DFT results

HSE06 hybrid DFT gives a sheet of NiRe2O8 (P-3m1) (2 layers) a net magnetic moment of 0.18 μB/atom.
r2SCAN meta-GGA predicts that the (10-11) surface of V6Fe7 (R-3m) (11.8 Å film) (remark: doubtful) has a net magnetic moment of 1.01 μB/atom.
HSE06 hybrid DFT predicts that the (010) surface of WVO4 (Pbcn) (11.0 Å film) (remark: not the ground state) has a net magnetic moment of 0.50 μB/atom.
DFT (PBEsol) gives a La₂CoRhO₆(112̄0) slab (R3̄) (5.6 Å film) a net magnetic moment of 0.19 μB/atom.
HSE06 hybrid DFT gives CsTiTeSe (Cc) a net magnetic moment of 0.25 μB/atom.
r2SCAN meta-GGA gives a double perovskite Y₂CoMnO₆(0 1 0) slab (11.1 Å film) a net magnetic moment of 0.60 μB/atom.
DFT (PBEsol) gives Mn₄Ru₄Rh₄SiGe₃ (P4̄3m) a net magnetic moment of 1.00 μB/atom.
AM05 gives Pu₂RuOsB₈ (Amm2) (remark: not the ground state) a net magnetic moment of 0.74 μB/atom.
DFT (PBEsol) gives a Cs₂MnCl₆(1 1 0) slab (Fm3̄m) (3.6 Å film) a net magnetic moment of 0.33 μB/atom.
r2SCAN meta-GGA gives a thin (112̄0)-oriented layer of CsReCl₆ (about 14 Å thick (on the ordered crystal's own axes), with I for the outermost Cl) a net magnetic moment of 0.25 μB/atom.
DFT (PBEsol) gives U3O8 (P-31m) a net magnetic moment of 0.18 μB/atom.
r2SCAN meta-GGA predicts that a FeCo₆Ni₅(0 0 1) slab (Immm) (5.2 Å film) has a net magnetic moment of 1.54 μB/atom.
optB88-vdW predicts that a freestanding sheet of FeMoO₄Cl (P4/nmm) (2 layers) (remark: not the ground state) has a net magnetic moment of 0.71 μB/atom.
r2SCAN meta-GGA gives Ti₄Mn₃Pd (P4/mmm) a net magnetic moment of 0.11 μB/atom.
r2SCAN meta-GGA gives the (10-10) surface of Rh7Ni2 (P-31m) (7.9 Å film) a net magnetic moment of 0.61 μB/atom.
DFT (PBEsol) gives a Nb₇Fe₆ μ phase(101̄1) slab (12.6 Å film) a net magnetic moment of 0.50 μB/atom.
rMS-RPBEl gives a thin (0001)-oriented layer of Ru₂IrO₆ (about 8 Å thick ({111} on the underlying cubic axes), with Se for the outermost O) a net magnetic moment of 0.33 μB/atom.
r2SCAN meta-GGA gives MgZn2-type GdOs₂ a net magnetic moment of 2.26 μB/atom. Experimentally, it has a saturation moment per atom of 2.24 μB.
DFT-LDA predicts that Ta₂RuFe₃ (P6₃/mmc) has a net magnetic moment of 0.18 μB/atom.
vdW-DF2 gives a thin (110)-oriented layer of CoPt₂Cu (about 8 Å thick, with Al for the outermost Co) a net magnetic moment of 0.29 μB/atom.
DFT-LDA predicts that NpI3 (P63/m) (remark: not the ground state) has a net magnetic moment of 1.00 μB/atom.
HSEsol gives a thin (110)-oriented layer of Cs₂TlMnCl₆ (about 8 Å thick (on the ordered crystal's own axes), with F for the outermost Cl) a net magnetic moment of 0.40 μB/atom.
HSE06 hybrid DFT gives a Ni₈N(1 1 1) slab (Fm3̄m) (4.1 Å film) (remark: doubtful) a net magnetic moment of 0.80 μB/atom.
DFT (PBEsol) gives the (10-10) surface of FeCo5 (P-3m1) (13.6 Å film) (remark: doubtful: the cells may differ in a second way, such as a distortion that only some of them made, so their differences needn't come from the stated change) a net magnetic moment of 1.71 μB/atom.